DFT results

Formula & Space group & Case & Functional & Theoretical band-gap energy [eV] \\
\hline
BaVNiP2 & I-4m2 & (100) surface, 5.8 Å film & hybrid DFT (HSE06) & 0.00 \\
Ag9Cu & P4/mmm & - & HSEsol & 0.00 \\